Formula, Symmetry, Theory, Bulk modulus [GPa]
Zr₃C₂N, I4/mmm, GGA-PBEsol, 248